Bi3S2SbTe4 [Pm, No. 6] by HISS -> calculated energy gap 0.78 eV